Computed values

1. chalcopyrite NaPN2, biaxial ε_∥ = -0.8%, (001) plane: PBEsol electron effective mass m* 0.81 m_e
2. AlLiSe2 (space group R3m): PBEsol electron effective mass m* 0.18 m_e
3. ordered AlTe0.5Se0.5 (space group R3m): PBE+D3(BJ)+SOC electron effective mass m* 0.36 m_e
4. SnCdO2 (space group P4/nmm), at 1 gigapascals: rVV10 electron effective mass m* 0.59 m_e
5. ZrAlLuO5 (space group Amm2), at 6 gigapascals: LDA electron effective mass m* 0.65 m_e
6. Al2Y3BN6 (space group P3m1): rSCAN electron effective mass m* 0.27 m_e
7. YScB4N6 (space group Cm): r²SCAN electron effective mass m* 1.11 m_e
8. Hf2LaKO6 (space group Amm2): RPBE electron effective mass m* 0.86 m_e
9. ordered Sc0.25Ga0.25Al0.5N (space group P2/m): PBEsol electron effective mass m* 0.30 m_e
10. Sn2ZrN4 (space group R3m): PBEsol electron effective mass m* 0.17 m_e
11. GeSi2N4 (space group P21/m), applied [010]–[100] shear of +3%: PBE electron effective mass m* 0.42 m_e
12. Ge2SnN4 (space group Pm): PBEsol electron effective mass m* 0.19 m_e